Calculated properties

Calculations on ordered Ga0.75Al0.25N (space group P3m1) (+1.2% biaxial strain in the (0001) plane) with r2SCAN yield an E_strain of 4.373 meV per atom and a ⟨σ_∥⟩ (tension positive) of 5.325 GPa.

Calculations on ordered Si0.25Ge0.75O2 (space group P-4) (-1.2% biaxial strain in the (001) plane) with PBEsol yield an E_strain of 0.490 meV per atom and a ⟨σ_∥⟩ (tension positive) of -0.415 GPa.

With r2SCAN+rVV10, we obtain for NaIn3P2Te2 (space group P-4m2) (-3% biaxial strain in the (001) plane) an E_strain of 11.62 meV per atom and a ⟨σ_∥⟩ (tension positive) of -2.084 GPa.

Calculations on Ba3SrTa2O9 (space group P-3m1) (-1% biaxial strain in the (0001) plane) with PET-OMat-S (machine-learned potential) yield an E_strain of 1.726 meV per atom and a ⟨σ_∥⟩ (tension positive) of -1.746 GPa.

With r2SCAN, we obtain for B3 beryllium telluride (-0.75% uniaxial strain along [110]) an E_strain of 0.441 meV per atom and a tension-positive uniaxial stress of -0.820 GPa.

With optB88-vdW, we obtain for ordered Hg0.25Cd0.75O (space group Pmmm) (+1.5% uniaxial strain along [010]) an E_strain of 0.810 meV per atom and a tension-positive uniaxial stress of 1.370 GPa.

With PET-OMAD-S (machine-learned potential), we obtain for IrSnTe4 (space group C2/m) (+4.5% uniaxial strain along [001], other dimensions held) an E_strain of 16.43 meV per atom and a tension-positive uniaxial stress of 4.242 GPa.

With PET-OMAD-S (machine-learned potential), we obtain for Cs2AgRhCl6 (space group P-3m1) (-1% biaxial strain in the (10-10) plane) an E_strain of 0.376 meV per atom and a ⟨σ_∥⟩ (tension positive) of -0.222 GPa.

Calculations on InGaNAs (space group R3m) (-1% biaxial strain in the (0001) plane) with r2SCAN yield an E_strain of 2.104 meV per atom and a ⟨σ_∥⟩ (tension positive) of -1.818 GPa.

Calculations on 3R-YCuO2 (-2% uniaxial strain along [11-20]) with PBEsol yield an E_strain of 2.870 meV per atom and a tension-positive uniaxial stress of -3.065 GPa.

Calculations on BaCdOSe (space group P6_3mc) (-0.75% biaxial strain in the (0001) plane) with SevenNet-0 (machine-learned potential) yield an E_strain of 0.706 meV per atom and a ⟨σ_∥⟩ (tension positive) of -0.570 GPa.

With PET-MAD-S 1.6 (machine-learned potential), we obtain for alpha-magnesium sesquicarbide (+4.5% shear strain between [001] and [010]) an E_strain of 2.197 meV per atom and a τ of 1.228 GPa.

With PET-OMAD-S (machine-learned potential), we obtain for V4FeW3 (space group Im-3m) (+3.6% shear strain between [110] and [001]) an E_strain of 4.070 meV per atom and a τ of 2.697 GPa.

With LDA, we obtain for ordered In0.8Ga0.2P (space group I-4) (-3% uniaxial strain along [100]) an E_strain of 4.973 meV per atom and a tension-positive uniaxial stress of -2.168 GPa.

Calculations on ordered Mg0.75Zn0.25O (space group C2/m) (-1.6% biaxial strain in the (010) plane) with rigid-ion Morse (force field) yield an E_strain of 5.462 meV per atom and a ⟨σ_∥⟩ (tension positive) of -5.923 GPa.

With PBEsol, we obtain for MgCd3Te4 (space group Pmm2) (+1.2% shear strain between [001] and [010]) an E_strain of 0.283 meV per atom and a τ of 0.223 GPa.

With r2SCAN+D3(BJ), we obtain for Bi2OS2 (space group P4/nmm) (+3% biaxial strain in the (001) plane, other dimensions held) an E_strain of 25.21 meV per atom and a ⟨σ_∥⟩ (tension positive) of 5.772 GPa.

Calculations on CuCNS (space group P63mc) (+5.4% shear strain between [0001] and [1-100]) with PBEsol yield an E_strain of 1.421 meV per atom and a τ of 0.513 GPa.

With Stillinger-Weber (force field), we obtain for Hg4CdSe2Te3 (space group Imm2) (-1% biaxial strain in the (010) plane) an E_strain of 1.417 meV per atom and a ⟨σ_∥⟩ (tension positive) of -0.720 GPa.

Calculations on Ba2SrCl6 (space group P-62m) (+3% shear strain between [1-100] and [0001]) with PET-OMAD-S+D3(BJ) (machine-learned potential) yield an E_strain of 1.651 meV per atom and a τ of 0.685 GPa.

Calculations on Bi4SOSe2Cl4 (space group Cm) (+1.5% uniaxial strain along [001]) with r2SCAN+D3(BJ) yield an E_strain of 0.369 meV per atom and a tension-positive uniaxial stress of 0.303 GPa.

With r2SCAN, we obtain for ordered Sc0.5Al0.5N (space group I4_1/amd) (-4.5% biaxial strain in the (110) plane, other dimensions held) an E_strain of 89.18 meV per atom and a ⟨σ_∥⟩ (tension positive) of -34.71 GPa.

Calculations on Bi2S2Te (space group C2/m) (+0.75% uniaxial strain along [100]) with rev-vdW-DF2 yield an E_strain of 0.269 meV per atom and a tension-positive uniaxial stress of 0.398 GPa.

Calculations on In2GaAlN4 (space group P-42m) (-3% biaxial strain in the (001) plane, other dimensions held) with PBEsol yield an E_strain of 28.86 meV per atom and a ⟨σ_∥⟩ (tension positive) of -12.10 GPa.

With PET-OMat-S (machine-learned potential), we obtain for Mg2ZnO3 (space group Cc) (-2.4% biaxial strain in the (001) plane) an E_strain of 10.92 meV per atom and a ⟨σ_∥⟩ (tension positive) of -6.082 GPa.

Calculations on magnesium metasilicate post-perovskite (space group Cmcm) (+1.12% shear strain between [010] and [100]) with r2SCAN yield an E_strain of 0.251 meV per atom and a τ of 0.885 GPa.

Calculations on AgCu5 (space group P4/mmm) (-1.5% uniaxial strain along [110]) with r2SCAN+SOC (remark: doubtful: the k-mesh, or the interpolation on it, may be too coarse) yield an E_strain of 0.773 meV per atom and a tension-positive uniaxial stress of -0.556 GPa.

Calculations on wurtzite beryllium sulfide (-0.75% biaxial strain in the (11-20) plane) with LDA yield an E_strain of 1.255 meV per atom and a ⟨σ_∥⟩ (tension positive) of -1.750 GPa.

With r2SCAN+D3(BJ), we obtain for In4Al2P3Sb3 (space group P3m1) (+1.6% uniaxial strain along [11-20]) an E_strain of 1.527 meV per atom and a tension-positive uniaxial stress of 1.192 GPa.

With SevenNet-l3i5 (machine-learned potential), we obtain for Ba2Sn3O8 (space group C2/m) (+1.5% biaxial strain in the (001) plane) an E_strain of 2.651 meV per atom and a ⟨σ_∥⟩ (tension positive) of 1.651 GPa.

Calculations on Mo3S3Se2Te (space group P3m1) (+0.8% uniaxial strain along [1-100]) with BEEF-vdW yield an E_strain of 0.598 meV per atom and a tension-positive uniaxial stress of 1.195 GPa.

Calculations on rock-salt zinc oxide (space group Fm-3m) (+0.75% uniaxial strain along [001]) with PBEsol yield an E_strain of 0.146 meV per atom and a tension-positive uniaxial stress of 1.032 GPa.